Computed values

At the r2SCAN+rVV10 level, Al0.75Sc0.25N (wurtzite), Gd content 4.17% of cation sites (stress-free, Al34Sc12Gd2N48 SQS supercell, one configuration) shows a mean Born effective charge of N (perpendicular to c) of -2.74 e and a mean Born effective charge of N (along c) of -2.88 e. At the HSE06-D3(BJ) on r2SCAN+rVV10 geometries level, a single NH3 molecule on suspended single-layer h-BN containing a one-ring, six-atom vacancy with 6 singly H-terminated edge atoms (remark: r2SCAN+rVV10 missed its lab check on the few such cases measured; the molecule pulls one of the sheet's atoms from its place; one such state, which may not be the lowest) shows an energy relative to the free gas (chemisorbed) of -0.38 eV. At the optB88-vdW//rev-vdW-DF2 level, cyclo-CH2CH2CH2CHCH adsorbed on the Al/Ir-terminated IrAl(110) surface (remark: the same calculation in rev-vdW-DF2 missed its lab check) shows an adsorption energy (negative if bound) of -1.32 eV and a formation energy (against CH4(g) and H2(g)) of 3.48 eV. At the DFT-r2SCAN level, a Mg atom occupying a Hf lattice site in HfZrO4 (HZO) [Pc] (polar orthorhombic phase, alternating Hf/Zr (001) layers, charge state -2) (remark: such values missed their lab check, which had only other elements; the frozen core may make Hf's shifts 10 to 20% too large) shows an initial-state Hf 4f binding-energy shift from the perfect crystal (one atom 3.5 Å from the defect's centre) of -0.34 eV and an initial-state Hf 4f binding-energy shift from the perfect crystal (one atom 3.6 Å from the defect's centre) of -0.43 eV.